Simulation summary

LDA gives a sheet of γ-InSe in R3m (1 layer) an ionization potential of 6.23 eV.

GGA-PBE gives a neutral missing In atom in InSb in P3m1 (36-atom cell) a mean outward relaxation of the nearest neighbours around the defect of -0.350 Å and a displacement d$_{max}$ of the most displaced host atom of 0.456 Å.

GGA-PBEsol gives the (1 1 1) surface of Cu3Au-type AuAg$_3$ (7.0 Å film) a workfunction of 4.80 eV.

PBE+D3(BJ) gives TiVWMoS$_8$ in Pmm2 an alloy formation enthalpy from the Pmm2 parent compounds V$_2$WMoS$_8$ and Ti$_2$WMoS$_8$ of 2.775 meV atom⁻¹.